Within HSE06 ΔSCF on r²SCAN+rVV10 geometries, a surface Ga atom (bonded to 3 O, and to C of the adsorbate; 1.8 Å below the adsorbate-free surface's top heavy atom) beside intact adsorbed C2H4 on bare amorphous InGaZnO4 (coverage 0.86 per nm²) (remark: its lab check passed, but had no case like this; one small patch, and a learned potential made the glass; a bond of the surface opens) is found to have a core-level Ga 2p3/2 binding-energy shift (relative to the substrate's own line) of -0.39 eV.